Task: estimate the r²SCAN result for GeNi$_2$Ti in Fm$\bar{3}$m, No. 225.
Answer: G-modulus 32 GPa and Young's modulus E 90 GPa

Q: What does r²SCAN give for V4SiC3 in P63/mmc?
A: The G-modulus is 154 GPa and the Young's modulus E is 384 GPa.

Q: What does r²SCAN give for La$_3$Pt$_2$ in R$\bar{3}$, No. 148?
A: The G-modulus is 12 GPa and the Young's modulus E is 35 GPa.

Task: estimate the r2SCAN+rVV10 result for Ir3Se8 in R-3.
Answer: G-modulus 66 GPa and Young's modulus E 162 GPa

Task: estimate the r²SCAN result for O$_4$SbY in P$\bar{1}$, No. 2.
Answer: G-modulus 67 GPa and Young's modulus E 177 GPa

Q: What does r2SCAN+rVV10 give for Ba$_7$O$_8$Y in Fm$\bar{3}$m, No. 225?
A: The G-modulus is 42 GPa and the Young's modulus E is 108 GPa.

Task: estimate the PBEsol result for HfN$_2$Sc in R$\bar{3}$m, No. 166.
Answer: G-modulus 185 GPa and Young's modulus E 444 GPa

Q: What does r²SCAN give for AsPd$_5$Tl in P4/mmm, No. 123?
A: The G-modulus is 52 GPa and the Young's modulus E is 141 GPa.

Task: estimate the r2SCAN+U+rVV10 result for CaMoO3 in Pnma.
Answer: G-modulus 84 GPa and Young's modulus E 218 GPa

Task: estimate the r²SCAN result for F$_2$Sr$_2$Te in I4/mmm, No. 139.
Answer: G-modulus 27 GPa and Young's modulus E 68 GPa

Q: What does r2SCAN+rVV10 give for chalcopyrite CuSe$_2$Tl?
A: The G-modulus is 19 GPa and the Young's modulus E is 52 GPa.

Task: estimate the r²SCAN result for Al$_{16}$Rh$_7$Sc$_6$ in Fm$\bar{3}$m, No. 225.
Answer: G-modulus 77 GPa and Young's modulus E 194 GPa

Q: What does r2SCAN+rVV10 give for Cu$_6$NbTaTe$_8$ in P$\bar{4}$m2, No. 115?
A: The G-modulus is 25 GPa and the Young's modulus E is 62 GPa.

Q: What does PBEsol give for HfNi4Au in F-43m?
A: The G-modulus is 101 GPa and the Young's modulus E is 261 GPa.

Task: estimate the r²SCAN result for Mg$_5$Pd in P$\bar{6}$2m, No. 189.
Answer: G-modulus 24 GPa and Young's modulus E 62 GPa

Q: What does r²SCAN give for La$_2$NiSn$_4$ in Amm2, No. 38?
A: The G-modulus is 37 GPa and the Young's modulus E is 94 GPa.

Task: estimate the r²SCAN result for Co$_3$ScTi$_2$ in P4/mmm, No. 123.
Answer: G-modulus 86 GPa and Young's modulus E 214 GPa

Task: estimate the r²SCAN result for AlAu$_2$ in Pnma, No. 62.
Answer: G-modulus 38 GPa and Young's modulus E 103 GPa

Q: What does r²SCAN give for Mn$_2$Sn in C2/m, No. 12?
A: The G-modulus is 36 GPa and the Young's modulus E is 92 GPa.

Task: estimate the r2SCAN+rVV10 result for InSi2Sb in I-42d.
Answer: G-modulus 37 GPa and Young's modulus E 92 GPa

Q: What does r2SCAN+rVV10 give for BiPd$_2$Te$_3$ in P$\bar{3}$m1, No. 164?
A: The G-modulus is 23 GPa and the Young's modulus E is 62 GPa.

Q: What does r²SCAN give for Si$_3$Zr$_2$ in Fmmm, No. 69?
A: The G-modulus is 99 GPa and the Young's modulus E is 238 GPa.

Task: estimate the r²SCAN result for Tl2ZnSiTe4 in I-42m.
Answer: G-modulus 13 GPa and Young's modulus E 34 GPa

Q: What does PBEsol give for Sr2Rh3Zn in R-3m?
A: The G-modulus is 39 GPa and the Young's modulus E is 103 GPa.